First-principles data

Ti2ZrSr3O9 (space group P-3m1, trigonal)
functional: rigid-ion Morse (force field)
K_0: 170 GPa

MgSrO2 (space group Pnma, orthorhombic)
functional: rigid-ion Morse (force field)
K_0: 72 GPa

Al3P2As (space group Imm2, orthorhombic)
functional: DFT-PBEsol
K_0: 82 GPa

LaRu3GeSi (space group P63/mmc)
functional: SevenNet-l3i5 (machine-learned potential)
K_0: 183 GPa

InScYN3 (space group I4mm, tetragonal)
functional: MACE-MPA-0 (machine-learned potential)
K_0: 146 GPa

Sn3Ni4Si (space group Pm, monoclinic)
functional: MACE-MPA-0 (machine-learned potential)
K_0: 98 GPa

NaCl-type HgTe
functional: DFT-PBEsol
K_0: 61 GPa
measured: HgTe (F-43m): bulk modulus = 47.59 GPa

In2TeSe (space group R3m, rhombohedral)
functional: PBE+D3(BJ)
K_0: 25 GPa

IrCo3Si4 (space group R3, rhombohedral)
functional: GFN1-xTB (tight binding)
K_0: 171 GPa

Hg2Cd4S3Se3 (space group P3m1, trigonal)
functional: Stillinger-Weber (force field)
K_0: 58 GPa

HgSnSeTe (space group Ima2)
functional: SevenNet-0 (machine-learned potential)
K_0: 19 GPa

As2Se3 (space group C2/m, monoclinic)
functional: PBE+D4
K_0: 34 GPa
measured: As2Se3 (amorphous): bulk modulus = 14 GPa

Al5Ni2IrRu2 (space group P4mm, tetragonal)
functional: MACE-MPA-0 (machine-learned potential)
K_0: 194 GPa

BiMn2SbO6 (space group Cm)
functional: PET-OMat-S (machine-learned potential)
K_0: 76 GPa

AsSbSe3 (space group Pnma, orthorhombic)
functional: PET-OMat-S+D3(BJ) (machine-learned potential)
K_0: 28 GPa

AgKO (space group I4/mmm, tetragonal)
functional: DFT-PBEsol
K_0: 33 GPa

AlHfC2 (space group P4/mmm, tetragonal)
functional: PET-OMAD-S (machine-learned potential)
K_0: 212 GPa

Al5In3P2Bi2Sb4 (space group Cm)
functional: PET-OMat-S (machine-learned potential)
K_0: 45 GPa

LiFeSb (space group P4/nmm)
functional: SevenNet-0 (machine-learned potential)
K_0: 66 GPa

MoTi4CN4 (space group Imm2, orthorhombic)
functional: DFT-PBE
K_0: 284 GPa

ZrGe2SiO8 (space group Pmmm)
functional: DFT-PBE
K_0: 204 GPa

Sr2HfPbO6 (space group Fm-3m)
functional: MACE-MPA-0 (machine-learned potential)
K_0: 144 GPa

SnPbO3 (space group Cmcm, orthorhombic), in the unit cell of PbGeO3
functional: PBE+D3(BJ)
K_0: 214 GPa

Ru2LaNaO6 (space group P4/mmm, tetragonal)
functional: MACE-MPA-0 (machine-learned potential)
K_0: 172 GPa